Calculated properties

Formula  System  Theory  Remark  Result
gaseous Hf(NMe2)2(NSi2H6)  name: bis(dimethylamido)(disilylamido)hafnium  ωB97M-V//ωB97X-D3(BJ)  not checked against measurements  adiabatic electron affinity EA_ad 0.59 eV
gaseous Mo(NCMe)  name: (acetonitrile)molybdenum  B2GP-PLYP-D3(BJ)//ωB97X-D3(BJ)  not checked against measurements; a ground state's spin is unsure; the ion may have a lower form  adiabatic electron affinity EA_ad 0.59 eV
gaseous Sc(OAc)3  name: tris(acetato)scandium  r²SCAN-D4//ωB97X-D3(BJ)  not checked against measurements; the ion is at best metastable  adiabatic electron affinity EA_ad -0.04 eV; anion vertical detachment energy 1.58 eV
gaseous Hf(NiPr2)(OMe)3  name: (diisopropylamido)trimethoxohafnium  r²SCAN-D4//ωB97X-D3(BJ)  not checked against measurements; the ion is at best metastable  adiabatic electron affinity EA_ad -0.51 eV; anion vertical detachment energy 0.54 eV
gaseous Hf(NMe2)3(OAc)  name: (acetato)tris(dimethylamido)hafnium  r²SCAN-D4//ωB97X-D3(BJ)  not checked against measurements; the ion is at best metastable  adiabatic electron affinity EA_ad -0.06 eV; anion vertical detachment energy 1.40 eV
gaseous Cr(CO)5(PF3)  name: pentacarbonyl(trifluorophosphine)chromium  r²SCAN-D4//ωB97X-D3(BJ)  not checked against measurements  adiabatic electron affinity EA_ad 0.92 eV; anion vertical detachment energy 3.38 eV
gaseous As(NEt2)2(OH)  name: bis(diethylamino)(hydroxy)arsine  PBE0-D3(BJ)//ωB97X-D3(BJ)  not checked against measurements; the ion is at best metastable  adiabatic electron affinity EA_ad -0.52 eV; anion vertical detachment energy 1.37 eV